DFT results

monoclinic Ca4TaSbN6 (C2, no. 5); r²SCAN; E_f: -1.03 eV atom⁻¹
GePbC3 (R-3m); optB88-vdW; E_f: 1.21 eV atom⁻¹